First-principles data

Q: What does rMGGAC give for Li2YSbSe4 (space group No. 10)?
A: The calculated band gap is 1.8 eV.

Q: What does PBE0+SOC give for Mg2Zn2S3Te (space group Amm2) (-3.6% uniaxial strain along [010])?
A: The calculated smallest direct gap is 2.614 eV, the energy relative to the unstrained cell is 6.870 meV/atom and the uniaxial stress, positive in tension is -2.621 GPa.

Task: estimate the OFR2 result for Hf2V3Pt (space group No. 166) (-1.5% uniaxial strain along [0001]).
Answer: density of states within about 0.2 eV of the Fermi level 0.826 states/eV per atom, energy relative to the unstrained cell 3.019 meV/atom and uniaxial stress, positive in tension -3.630 GPa

Q: What does r2SCAN give for In5Ga2P5As2 (space group No. 160)?
A: The volume is 25 Å³ per atom.